Computed values

A15 SbV$_3$ (Pm-3n), As atom occupying a Sb lattice site, site fraction 1/8 by r2SCAN -> substitution energy -0.8 eV
CGe$_7$Si$_8$ (Pmm2), Bi atom occupying a Si lattice site (site 4 of 6), site fraction 1/16 by PBEsol -> substitution energy 1.4 eV